With HSE06, we obtain for the (001) surface of YGaF6 (space group Fm-3m) (12.2 Å film) a surface energy of 0.69 J/m2.
Calculations on the (010) surface of ScAlO3 (space group P21/m) (8.1 Å film) with HSE06 yield a surface energy of 1.61 J/m2.